DFT results

We ran DFT-PBE on the (001) surface of rutile VO2 (P42/mnm) (4.3 Å film) and found that its magnetic moment is 0.11 μB/atom.